Calculated properties

When Mo1 V6(13-41) (R-3) is calculated with r2SCAN, the WF is 4.08 eV.